Simulation summary

the reaction HCOOH* → HCO* + OH* on Mo(321) precovered with 7.2 Cl per nm², 1.11 nm² cell | rev-vdW-DF2 (remark: this method missed its lab check on clean surfaces' barriers; any barrier to entering the layer is left out) | transition-state energy referenced to the vapor-phase reactant: -0.61 eV
HCOOH* dissociation to CHOH* and O* on the Ru(0001) surface at a Cp precoverage of 1.9 nm⁻², cell cross-section 1.59 nm^2 | rev-vdW-DF2 (remark: this method missed its lab check on clean surfaces' barriers; any barrier to entering the layer is left out) | transition-state energy referenced to the vapor-phase reactant: -0.05 eV